Task: estimate the r2SCAN meta-GGA result for Ga3AlRu6W2 [I4mm].
Answer: computed band-gap energy 0.00 eV